DFT results

- interstitial N at the Σ9(221)[11̄0] STGB in CsCl-type NiAl, number of solute atoms per unit GB area = 1.35 nm⁻²: LAK + Landauer transport (remark: the same calculation in r2SCAN missed its lab check on pure metals' clean boundaries; a lower structure may exist; may not be converged) additional specific resistance due to the solute 0.15 fΩ m², Sharvin-corrected specific resistance 1.32 fΩ m², ⟨R⟩, average electron reflection probability 58.4 %, area-normalized Landauer conductance 0.4406 ×10¹⁵ S/m²
- Si solute at the Σ5 (210)[001] STGB in bcc Mo, solute in place of Mo, solute density per area 1.13 nm⁻²: r2SCAN + Landauer transport (remark: this method missed its lab check on pure metals' clean boundaries; may not be converged) additional specific resistance due to the solute 0.006 fΩ m², Sharvin-corrected specific resistance 0.951 fΩ m², ⟨R⟩, average electron reflection probability 53.6 %, area-normalized Landauer conductance 0.5628 ×10¹⁵ S/m²
- Sc-decorated (112̄1)[11̄00] symmetric tilt grain boundary in hcp Ru, solute in place of Ru, solute density per area 2.39 nm⁻²: PBEsol + Landauer transport (remark: the same calculation in r2SCAN missed its lab check on pure metals' clean boundaries; may not be converged) additional specific resistance due to the solute 0.178 fΩ m², Sharvin-corrected specific resistance 0.576 fΩ m², ⟨R⟩, average electron reflection probability 47.3 %, area-normalized Landauer conductance 0.8217 ×10¹⁵ S/m²
- high-Σ asymmetric grain boundary in fcc Rh (Σ75, 52.2°, planes (3 4̄ 0)/(2 1̄1 10)) with interstitial C, ML-potential energy ranking 17 of 141 (1 = lowest energy), solute loading 0.92 atoms per nm²: LAK + Landauer transport (remark: the same calculation in r2SCAN missed its lab check on pure metals' clean boundaries) additional specific resistance due to the solute 0.010 fΩ m², Sharvin-corrected specific resistance 0.412 fΩ m², mean electron reflectance with the (3 4̄ 0) grain as the incident side 49.3 %, mean electron reflectance with the (2 1̄1 10) grain as the incident side 48.9 %, area-normalized Landauer conductance 1.192 ×10¹⁵ S/m²
- high-Σ asymmetric grain boundary in fcc Ir (Σ75, 52.2°, planes (3 4̄ 0)/(2 1̄1 10)) with interstitial C, ML-potential energy ranking 19 of 160 (1 = lowest energy), solute loading 0.9 atoms per nm²: LAK + Landauer transport (remark: the same calculation in r2SCAN missed its lab check on pure metals' clean boundaries) additional specific resistance due to the solute 0.027 fΩ m², Sharvin-corrected specific resistance 0.643 fΩ m², mean electron reflectance with the (3 4̄ 0) grain as the incident side 56.5 %, mean electron reflectance with the (2 1̄1 10) grain as the incident side 55.7 %, area-normalized Landauer conductance 0.8732 ×10¹⁵ S/m²
- S at the Σ11 (332)[11̄0] symmetric tilt grain boundary in fcc Cu, interstitial dopant, areal concentration 0.83×10¹⁸ m⁻²: PBEsol + Landauer transport (remark: the same calculation in r2SCAN missed its lab check on pure metals' clean boundaries; may not be converged) additional specific resistance due to the solute 0.093 fΩ m², Sharvin-corrected specific resistance 0.275 fΩ m², ⟨R⟩, average electron reflection probability 23.6 %, area-normalized Landauer conductance 0.8571 ×10¹⁵ S/m²
- Co substituting for Si at the asymmetric 61.9° grain boundary (1 -5 5)/(-7 -1 1) (Σ17) in fluorite CoSi2, most stable configuration found, antisite areal density 7.93 nm⁻²: LAK + Landauer transport (remark: the same calculation in r2SCAN missed its lab check on pure metals' clean boundaries; includes any change in the boundary's own structure; a lower structure may exist; without spin, though a magnetic state lies lower; may not be converged) additional specific resistance due to the solute 0.43 fΩ m²
- Mn substituting for Ru at the Σ3 (111)[1-10] symmetric tilt grain boundary in CsCl-type RuAl, 3.24 solute atoms per nm²: r2SCAN + Landauer transport (remark: this method missed its lab check on pure metals' clean boundaries; the functionals differ widely on the added resistance; what a magnetic solute adds depends strongly on the functional; may not be converged) additional specific resistance due to the solute 0.14 fΩ m², Sharvin-corrected specific resistance 1.64 fΩ m², ⟨R⟩, average electron reflection probability 69.5 %, area-normalized Landauer conductance 0.4232 ×10¹⁵ S/m²
- Zn substituting for Cu at the (101)[010] symmetric tilt grain boundary in θ-CuAl2, 4.34 solute atoms per nm²: r2SCAN + Landauer transport (remark: this method missed its lab check on pure metals' clean boundaries; a lower structure of the clean boundary exists; the solute hardly binds there; the solute's site lies off the boundary plane; may not be converged) additional specific resistance due to the solute 0.061 fΩ m², Sharvin-corrected specific resistance 0.730 fΩ m², ⟨R⟩, average electron reflection probability 41.6 %, area-normalized Landauer conductance 0.5700 ×10¹⁵ S/m²
- B on Si sites of the (113) twin boundary in the C54 polymorph of TiSi₂, solute density 1.4 per nm², axis labels chosen so that a < b < c: LAK + Landauer transport (remark: the same calculation in r2SCAN missed its lab check on pure metals' clean boundaries; may not be converged) additional specific resistance due to the solute -0.060 fΩ m², Sharvin-corrected specific resistance 1.60 fΩ m², ⟨R⟩, average electron reflection probability 49.2 %, area-normalized Landauer conductance 0.3069 ×10¹⁵ S/m²
- interstitial O at the asymmetric 104° grain boundary (2 -3 5)/(-1 0 -1) in MnP-type NiSi, site ranked 2 of 156 from the most stable by a learned potential, 0.79 solute atoms per nm²: PBEsol + Landauer transport (remark: the same calculation in r2SCAN missed its lab check on pure metals' clean boundaries; may depend on the cell's size; may not be converged) additional specific resistance due to the solute 0.21 fΩ m², Sharvin-corrected specific resistance 2.06 fΩ m², mean electron reflectance with the (2 3̄ 5) grain as the incident side 53.8 %, mean electron reflectance with the (1̄ 0 1̄) grain as the incident side 57.3 %, area-normalized Landauer conductance 0.2699 ×10¹⁵ S/m²
- C at the Σ3 (111)[11̄0] STGB in bcc W, interstitial dopant, areal concentration 5.75×10¹⁸ m⁻²: LAK + Landauer transport (remark: the same calculation in r2SCAN missed its lab check on pure metals' clean boundaries; the functionals differ widely on the added resistance; may not be converged) additional specific resistance due to the solute 0.78 fΩ m², Sharvin-corrected specific resistance 2.45 fΩ m², ⟨R⟩, average electron reflection probability 64.4 %, area-normalized Landauer conductance 0.2624 ×10¹⁵ S/m²
- Mn substituting for Si at the (112)[1-10] symmetric tilt grain boundary in C11b MoSi2, 1.22 solute atoms per nm²: LDA + Landauer transport (remark: the same calculation in r2SCAN missed its lab check on pure metals' clean boundaries; the functionals differ widely on the added resistance; what a magnetic solute adds depends strongly on the functional; the functionals differ on the solute's moment; may not be converged; sensitive to the cell, as the crystal has few channels) additional specific resistance due to the solute 5 fΩ m², Sharvin-corrected specific resistance 18.7 fΩ m², ⟨R⟩, average electron reflection probability 73.1 %, area-normalized Landauer conductance 0.03906 ×10¹⁵ S/m²
- W substituting for Sc at the Σ5 (210)[001] symmetric tilt grain boundary in L12 Al3Sc, 0.89 solute atoms per nm²: PBEsol + Landauer transport (remark: the same calculation in r2SCAN missed its lab check on pure metals' clean boundaries; may not be converged) additional specific resistance due to the solute 0.14 fΩ m², Sharvin-corrected specific resistance 1.62 fΩ m², ⟨R⟩, average electron reflection probability 48.4 %, area-normalized Landauer conductance 0.2985 ×10¹⁵ S/m²